First-principles data

Q: What does HSE06 ΔSCF on r²SCAN+rVV10 geometries give for a C atom (bonded to 3 H and C; one of 4 alike) of intact adsorbed SiH2(NEt2)2 on hydroxylated monoclinic ZrO2(-111), with 4.5 bridging OH per nm² (coverage 0.75 per nm²) (remark: not checked against measurements; a bond of the surface opens)?
A: The carbon 1s binding-energy shift relative to gas-phase SiH2[N(C2H5)2]2 C bonded to 3 H and C is -0.62 eV.

Q: What does RPBE ΔSCF on r²SCAN+rVV10 geometries give for a C atom (bonded to 2 H, N and C) of intact adsorbed AlH3(NEtMe2) on clean Cu(111) (coverage 1.14 × 10¹⁴ cm⁻²) (remark: not checked against measurements; at best metastable, as a reacted form is lower; the hole is probably overscreened in this small cell)?
A: The core-level C 1s binding-energy shift (relative to C bonded to 2 H, N and C in gaseous AlH3(NEtMe2), after adding the adsorbate-free surface's work function) is -1.09 eV.

Task: estimate the r²SCAN ΔSCF on r²SCAN+rVV10 geometries result for a C atom (bonded to H and 2 C, and to 3 Co of the surface) of intact adsorbed Pt(MeCp)Me3 on bare Co(0001) (coverage 1.19 per nm²) (remark: not checked against measurements; at best metastable, as a reacted form is lower).
Answer: core-level C 1s binding-energy shift (relative to C bonded to H, 2 C and Pt in gaseous Pt(MeCp)Me3, 1.41, 1.43 and 2.33 Å from its heavy neighbours, after adding the adsorbate-free surface's work function) 0.14 eV, initial-state part of the C 1s shift (relative to C bonded to H, 2 C and Pt in gaseous Pt(MeCp)Me3, 1.41, 1.43 and 2.33 Å from its heavy neighbours, after adding the adsorbate-free surface's work function) 2.53 eV and final-state (screening) part of the C 1s shift (relative to C bonded to H, 2 C and Pt in gaseous Pt(MeCp)Me3, 1.41, 1.43 and 2.33 Å from its heavy neighbours, after adding the adsorbate-free surface's work function) -2.39 eV

Task: estimate the r²SCAN ΔSCF on r²SCAN+rVV10 geometries result for a C atom (bonded to 2 H and 2 C) of intact adsorbed EtCOOH on clean (100) facet of the cubic polymorph of TaN (distorted structure) (coverage 0.65 × 10¹⁴ cm⁻²) (remark: not checked against measurements; the thin slab distorts; the surface is metastable, as it has a lower form; the slab is probably too thin, so it may be 0.4 eV off; at best metastable, as a reacted form is lower; the hole is probably overscreened in this small cell).
Answer: core-level C 1s binding-energy shift (relative to C bonded to 2 H and 2 C in gaseous EtCOOH, after adding the adsorbate-free surface's work function) -2.02 eV and final-state (screening) part of the C 1s shift (relative to C bonded to 2 H and 2 C in gaseous EtCOOH, after adding the adsorbate-free surface's work function) -2.06 eV

Q: What does r²SCAN ΔSCF on r²SCAN+rVV10 geometries give for a C atom (in C6H18N3Ti; bonded to 3 H and N; C-N 1.44 Å) of the adsorbed product of the step Ti(NMe2)4 → Ti(NMe2)3* + NMe2* on clean Ta(110) (coverage 0.81 × 10¹⁴ cm⁻²) (remark: not checked against measurements; the product may have lower forms; the hole is probably overscreened in this small cell)?
A: The core-level C 1s binding-energy shift (relative to C bonded to 3 H and N in gaseous Ti(NMe2)4, a mean over 8 such atoms, after adding the adsorbate-free surface's work function) is -0.31 eV and the final-state (screening) part of the C 1s shift (relative to C bonded to 3 H and N in gaseous Ti(NMe2)4, a mean over 8 such atoms, after adding the adsorbate-free surface's work function) is -1.81 eV.

Q: What does r²SCAN ΔSCF on r²SCAN+rVV10 geometries give for a C atom (in C5H14NSi; bonded to 2 H and N, and to 3 Ti of the surface) of reacted SiMe3(NMe2) (split into C5H14NSi (on Ti) and H (on Ti)) on bare Ti(0001) (coverage 0.84 per nm²) (remark: not checked against measurements; other products may be lower)?
A: The core-level C 1s binding-energy shift (relative to C bonded to 3 H and N in gaseous SiMe3(NMe2), after adding the adsorbate-free surface's work function) is -1.52 eV, the initial-state C 1s CLS (ref.: C bonded to 3 H and N in gas-phase DMATMS, work function Φ of the adsorbate-free surface added) is 1.90 eV and the final-state term of ΔE$_B$(C 1s) relative to C bonded to 3 H and N in gaseous (CH3)3SiN(CH3)2 (adsorbate-free work function φ added to the surface E$_B$) is -3.42 eV.

Task: estimate the r²SCAN ΔSCF on HSE06 geometries result for a C atom (bonded to 1 N at 1.43 Å and 3 C at 1.64 to 1.69 Å; bonded to the added N; 0.9 Å into the 4H-SiC from the interface at the Si face (0001) of 4H-SiC) at a regular C-C bond with added NH (charge 0; 0.1 Å into the 4H-SiC from the interface at the Si face (0001) of 4H-SiC) in a stack of SiO$_2$ on 4H-SiC(0001) and (000-1) (model 4) (remark: atoms' shifts narrowly missed their lab check; one small model of the interface; a bond of the stack has broken; the named bond stays whole, and another breaks).
Answer: C 1s CLS vs. the same atom with the defect absent 0.86 eV

Task: estimate the PBEsol ΔSCF on r²SCAN+rVV10 geometries result for a C atom (in a molecule with no bond to the surface; bonded to H, 2 C and Hf; one of 8 alike) of intact adsorbed Hf(MeCp)2Me(OMe) on a-SiO$_2$ (4.1 Si-CH$_3$/nm²) (coverage 0.69 × 10¹⁴ cm⁻²) (remark: not checked against measurements; one small patch, and a learned potential made the glass).
Answer: core-level C 1s binding-energy shift (relative to C bonded to H, 2 C and Hf in gaseous Hf(MeCp)2Me(OMe), a mean over 8 such atoms) -0.87 eV

Q: What does HSE06 ΔSCF on r²SCAN+rVV10 geometries give for a C atom (bonded to H and 2 C; one of 5 alike) of intact adsorbed benzaldehyde on OH-terminated m-HfO$_2$($\bar{1}$11) (terminal OH: 2.3 nm⁻², bridging OH: 2.3 nm⁻²) (coverage 0.76 × 10¹⁴ cm⁻²) (remark: not checked against measurements)?
A: The core-level C 1s binding-energy shift (relative to C bonded to H and 2 C in gaseous benzaldehyde, a mean over 5 such atoms) is -0.04 eV.

Q: What does RPBE ΔSCF on r²SCAN+rVV10 geometries give for a C atom (in C2H6N; bonded to 3 H and N; one of 2 alike) of the adsorbed product of the step Ti(NMe2)4 → Ti(NMe2)3* + NMe2* on half-monolayer (2×1) phase of O in triply coordinated sites on W(110) (coverage 0.88 × 10¹⁴ cm⁻²) (remark: not checked against measurements; the product may have lower forms)?
A: The core-level C 1s binding-energy shift (relative to C bonded to 3 H and N in gaseous Ti(NMe2)4, a mean over 8 such atoms, after adding the adsorbate-free surface's work function) is -0.59 eV.

Q: What does PBEsol ΔSCF on r²SCAN+rVV10 geometries give for a C atom (in C9H17N2Zr; bonded to 3 H and N; one of 4 alike) of the adsorbed product of the step Si-H* + ZrCp(NMe2)3 → Si-Zr(C5H5)(NMe2)2* + HNMe2 on H-terminated Si$_{0.5}$Ge$_{0.5}$(100)-(2×1) (one H per dimer atom) (coverage 0.82 × 10¹⁴ cm⁻²) (remark: not checked against measurements; one random arrangement of the alloy; the product may have lower forms)?
A: The C 1s core-level shift relative to C bonded to 3 H and N in gas-phase ZrCp(NMe2)3 is -0.40 eV.

Task: estimate the HSE06 ΔSCF on r²SCAN+rVV10 geometries result for a C atom (bonded to 2 H, O and C) of intact adsorbed EtOH on Ta$_2$O$_5$ (amorphous, 4.7 surface OH per nm²) (coverage 0.79 × 10¹⁴ cm⁻²) (remark: not checked against measurements; one small patch, and a learned potential made the glass; the surface is metastable, as it has a lower form).
Answer: C 1s binding energy shift relative to the C bonded to 2 H, O and C in ethanol vapor -0.91 eV

Q: What does HSE06 ΔSCF on r²SCAN+rVV10 geometries give for a C atom (in C5HF6O2; bonded to O and 2 C; one of 2 alike) of reacted hexafluoroacetylacetone (enol) (split into C5HF6O2 (on Sn) and H (on O)) on pristine rutile SnO$_2$(110) (coverage 0.78 × 10¹⁴ cm⁻²) (remark: not checked against measurements; other products may be lower; less sure, as electrons probably drifted into a level that the hole pulls down)?
A: The core-level C 1s binding-energy shift (relative to C bonded to O and 2 C in gaseous Hhfac, a mean over 2 such atoms) is -0.87 eV.

Task: estimate the r²SCAN ΔSCF on r²SCAN+rVV10 geometries result for a C atom (in a molecule with no bond to the surface; bonded to 2 H, C and Si) of intact adsorbed (3-aminopropyl)triethoxysilane on hydroxyl-covered (0001) face of alpha-Al$_2$O$_3$ bearing 15.3 bridged OH groups per square nanometre (coverage 0.73 × 10¹⁴ cm⁻²) (remark: not checked against measurements).
Answer: core-level C 1s binding-energy shift (relative to C bonded to 2 H, C and Si in gaseous APTES) -0.47 eV, initial-state part of the C 1s shift (relative to C bonded to 2 H, C and Si in gaseous APTES) 0.30 eV and final-state (screening) part of the C 1s shift (relative to C bonded to 2 H, C and Si in gaseous APTES) -0.77 eV

Q: What does RPBE ΔSCF on r²SCAN+rVV10 geometries give for a C atom (bonded to 3 H and N; one of 4 alike) of intact adsorbed SiMe2(NMe2)2 on clean Al(111) (coverage 0.91 × 10¹⁴ cm⁻²) (remark: not checked against measurements; the hole is probably overscreened in this small cell)?
A: The E$_B$(C 1s) + Φ(adsorbate-free surface) − E$_B$(C 1s, C bonded to 3 H and N in SiMe2(NMe2)2 gas) is -0.65 eV.

Task: estimate the HSE06 ΔSCF on r²SCAN+rVV10 geometries result for a C atom (in C2H6N; bonded to 3 H and N; one of 2 alike) of reacted Sn(NMe2)4 (split into C6H18N3Sn (on Ge) and C2H6N (on Ge)) on bare Ge(100) p(2×2) surface with tilted dimers (coverage 0.78 × 10¹⁴ cm⁻²) (remark: not checked against measurements; other products may be lower).
Answer: C 1s binding energy shift with respect to C bound to 3 H and one N in gas-phase TDMASn -1.16 eV

Task: estimate the PBEsol ΔSCF on r²SCAN+rVV10 geometries result for a C atom (bonded to 3 H and C; one of 6 alike) of intact adsorbed SiH2(NHtBu)2 on bare (010) surface of NiSi (space group Pnma, b < a and b < c) (coverage 0.44 × 10¹⁴ cm⁻²) (remark: not checked against measurements; the thin slab distorts; the surface is metastable, as it has a lower form; the hole is probably overscreened in this small cell).
Answer: core-level C 1s binding-energy shift (relative to C bonded to 3 H and C in gaseous SiH2(NHtBu)2, after adding the adsorbate-free surface's work function) 0.10 eV

Task: estimate the HSE06 ΔSCF on r²SCAN+rVV10 geometries result for a C atom (bonded to 3 H and C) of intact adsorbed BuNH2 on hydroxylated anatase TiO$_2$(001) at a terminal OH coverage of 4.7 nm⁻² (coverage 0.78 × 10¹⁴ cm⁻²) (remark: not checked against measurements; the real surface's full reconstruction is left out; at best metastable, as a reacted form is lower).
Answer: core-level C 1s binding-energy shift (relative to C bonded to 3 H and C in gaseous BuNH2) -0.29 eV

Task: estimate the PBEsol ΔSCF on r²SCAN+rVV10 geometries result for a C atom (bonded to O and 2 C; one of 2 alike) of intact adsorbed acetylacetone (enol) on AlN(0001) with 0.75 F per top-layer Al atom (coverage 1.00 × 10¹⁴ cm⁻²) (remark: not checked against measurements; the slab has an unscreened polarization field; a bond of the surface opens; less sure, as electrons probably drifted into a level that the hole pulls down).
Answer: ΔBE of C 1s with respect to C bonded to O and 2 C in isolated acetylacetone (C-O 1.25 Å, C-C 1.43 to 1.50 Å) 0.73 eV

Task: estimate the r²SCAN ΔSCF on r²SCAN+rVV10 geometries result for a C atom (in CH3In; bonded to 3 H and In) of reacted InMe3 (split into CH3In (on Si) and 2 × CH3 (on Si)) on bare Si(111), with adatoms and rest atoms (2×2) (coverage 0.65 per nm²) (remark: not checked against measurements; the real surface's full reconstruction is left out; other products may be lower).
Answer: C 1s XPS chemical shift vs. gas-phase In(CH3)3 (C bonded to 3 H and In) -1.23 eV, C 1s ΔE$_i$, initial-state part, relative to C bonded to 3 H and In in gaseous TMIn 0.65 eV and ΔBE_FS(C 1s) vs. C bonded to 3 H and In in gas-phase In(CH3)3 -1.88 eV

Q: What does r²SCAN ΔSCF on r²SCAN+rVV10 geometries give for a C atom (in CH3O; bonded to 3 H and O) of the adsorbed product of the step OH* + MeOH → OMe* + H2O on hydroxylated bixbyite In$_2$O$_3$(111) substrate with 3.4 × 10¹⁴ bridging OH groups/cm² (coverage 0.56 × 10¹⁴ cm⁻²) (remark: not checked against measurements; the product may have lower forms)?
A: The C 1s binding energy shift relative to C bonded to 3 H and O in gas-phase methanol is -2.06 eV, the initial-state part of the C 1s shift (relative to C bonded to 3 H and O in gaseous MeOH) is -0.32 eV and the final-state (screening) part of the C 1s shift (relative to C bonded to 3 H and O in gaseous MeOH) is -1.74 eV.

Task: estimate the r²SCAN ΔSCF on r²SCAN+rVV10 geometries result for a C atom (in CH3; bonded to 3 H, and to Ti of the surface; one of 2 alike) of the adsorbed product of the step InMe2* → InMe* + Me* (earlier: InMe3 dissociates at its bond to Me) on bare TiN(100) (coverage 0.86 per nm²) (remark: not checked against measurements; the program warned about the relaxation's electronic state; the product may have lower forms).
Answer: E$_B$(C 1s) + Φ(adsorbate-free surface) − E$_B$(C 1s, C bonded to 3 H and In in gas-phase InMe3) -3.52 eV, initial-state part of the C 1s shift (relative to C bonded to 3 H and In in gaseous InMe3, after adding the adsorbate-free surface's work function) -1.38 eV and final-state (screening) part of the C 1s shift (relative to C bonded to 3 H and In in gaseous InMe3, after adding the adsorbate-free surface's work function) -2.14 eV

Q: What does r²SCAN ΔSCF on r²SCAN+rVV10 geometries give for a C atom (in C2H3O2; bonded to 3 H and C) of reacted acetic acid (split into C2H3O2 (on Zn) and H (on F)) on fluorinated wurtzite ZnO(0001), with 5.6 bridging F per nm² (coverage 0.92 per nm²) (remark: not checked against measurements; the slab has an unscreened polarization field; other products may be lower)?
A: The C 1s CLS vs. the C site with 3 H and one C as bonded neighbors in gas-phase AcOH is -0.98 eV, the ΔBE_initial-state(C 1s) vs. C bonded to 3 H and C in AcOH(g) is 0.23 eV and the ΔBE_final-state(C 1s) vs. C bonded to 3 H and C in AcOH(g) is -1.21 eV.

Task: estimate the r²SCAN ΔSCF on r²SCAN+rVV10 geometries result for a C atom (bonded to 3 H and O) of intact adsorbed SiMe3(OMe) on TiSi$_2$(001) (Strukturbericht C54, clean surface) (coverage 0.64 × 10¹⁴ cm⁻²) (remark: not checked against measurements; the thin slab distorts; the surface is metastable, as it has a lower form; at best metastable, as a reacted form is lower; a bond of the surface opens).
Answer: core-level C 1s binding-energy shift (relative to C bonded to 3 H and O in gaseous SiMe3(OMe), after adding the adsorbate-free surface's work function) -1.28 eV, initial-state part of the C 1s shift (relative to C bonded to 3 H and O in gaseous SiMe3(OMe), after adding the adsorbate-free surface's work function) 1.08 eV and final-state (screening) part of the C 1s shift (relative to C bonded to 3 H and O in gaseous SiMe3(OMe), after adding the adsorbate-free surface's work function) -2.36 eV

Task: estimate the HSE06 ΔSCF on r²SCAN+rVV10 geometries result for a C atom (bonded to O and Mo, and to O of the surface) of intact adsorbed Mo(CO)6 on pristine β-Ga$_2$O$_3$(010) (coverage 0.73 × 10¹⁴ cm⁻²) (remark: not checked against measurements; the surface is metastable, as it has a lower form; less sure, as electrons probably drifted into a level that the hole pulls down).
Answer: core-level C 1s binding-energy shift relative to C bonded to O and Mo in gaseous hexacarbonylmolybdenum 0.44 eV

Task: estimate the PBEsol ΔSCF on r²SCAN+rVV10 geometries result for a C atom (bonded to 2 H, N and C) of intact adsorbed HNEtMe on uncovered (111) face of CoSi$_2$ with a terminal silicon–cobalt–silicon trilayer (coverage 0.91 × 10¹⁴ cm⁻²) (remark: not checked against measurements).
Answer: core-level C 1s binding-energy shift (relative to C bonded to 2 H, N and C in gaseous HNEtMe, after adding the adsorbate-free surface's work function) -0.11 eV

Q: What does PBEsol ΔSCF on r²SCAN geometries give for the Ga$_{\mathrm{Si}}$-V$_{\mathrm{C}}$ complex in 4H-SiC (space group No. 186) (4H polytype, charge +1, on the C site with 4 Si at 1.89 Å and the Si site with 4 C at 1.89 to 1.90 Å, atom: C with 3 Si at 1.85 to 1.88 Å and 1 Ga at 1.97 Å, 2.0 Å from the defect) (remark: such values missed their lab check)?
A: The C 1s XPS chemical shift vs. the equivalent site in the defect-free crystal is 0.02 eV and the ΔE$_B$(C 1s) relative to the perfect-crystal C site average is 0.05 eV.

Task: estimate the RPBE ΔSCF on r²SCAN+rVV10 geometries result for a C atom (in C2H6Al; bonded to 3 H and Al, and to Mo of the surface) of the adsorbed product of the step AlHMe2 → AlMe2* + H* on bare Mo(110) (coverage 0.89 per nm²) (remark: not checked against measurements; the product may have lower forms).
Answer: core-level C 1s binding-energy shift (relative to C bonded to 3 H and Al in gaseous AlHMe2, after adding the adsorbate-free surface's work function) -1.77 eV

Task: estimate the HSE06 ΔSCF on r²SCAN+rVV10 geometries result for a C atom (bonded to 3 H and Si; one of 3 alike) of intact adsorbed SiMe3Cl on bare zinc-blende ZnS(110) (coverage 0.82 × 10¹⁴ cm⁻²) (remark: not checked against measurements).
Answer: C 1s BE shift referenced to C attached to 3 H and one Si in chlorotrimethylsilane vapor -0.04 eV

Q: What does HSE06 ΔSCF on r²SCAN+rVV10 geometries give for a C atom (bonded to 3 H and C; one of 6 alike) of intact adsorbed W(NtBu)2(NMe2)2 on clean MgO(100) (coverage 0.57 × 10¹⁴ cm⁻²) (remark: not checked against measurements)?
A: The core-level C 1s binding-energy shift (relative to C bonded to 3 H and C in gaseous W(NtBu)2(NMe2)2) is -0.65 eV.

Q: What does RPBE ΔSCF on r²SCAN+rVV10 geometries give for a C atom (bonded to O and 2 C, and to Pd of the surface; C-O 1.32 Å, C-C 1.46 to 1.51 Å, C-surface Pd 2.19 Å) of intact adsorbed acetylacetone (enol) on clean Pd(111) (coverage 0.95 × 10¹⁴ cm⁻²) (remark: not checked against measurements)?
A: The core-level C 1s binding-energy shift (relative to C bonded to O and 2 C in gaseous Hacac, 1.25, 1.43 and 1.50 Å from its heavy neighbours, after adding the adsorbate-free surface's work function) is -2.08 eV.

Task: estimate the r²SCAN ΔSCF on r²SCAN+rVV10 geometries result for a C atom (in CH3; bonded to 3 H, and to Pt of the surface; one of 2 alike) of reacted GaMe3 (split into CH3Ga (on Pt) and 2 × CH3 (on Pt)) on bare Pt(111) (coverage 0.94 per nm²) (remark: not checked against measurements; other products may be lower).
Answer: C 1s CLS (ref.: C bonded to 3 H and Ga in GaMe3 gas, WF of adsorbate-free surface added) -0.82 eV, initial-state part of the C 1s shift (relative to C bonded to 3 H and Ga in gaseous GaMe3, after adding the adsorbate-free surface's work function) 2.01 eV and final-state (screening) part of the C 1s shift (relative to C bonded to 3 H and Ga in gaseous GaMe3, after adding the adsorbate-free surface's work function) -2.83 eV